According to r²SCAN+rVV10, the band of the antisymmetric N-H stretch of weakly hydrogen-bonded NH2 bonded to Hf and Si (one mode per cell) at the reacting site before the step N-HfCl3* + NH3 → N-HfCl2(NH2)* + HCl (earlier: HfCl4 binds at N-H and loses Cl as HCl) on β-Si₃N₄(0001) covered with NH₂ (6.0 nm⁻²) and NH (6.0 nm⁻²) (1.5 nm² surface cell) has a hydrogen-bond length from H to Cl or N of 2.49 Å.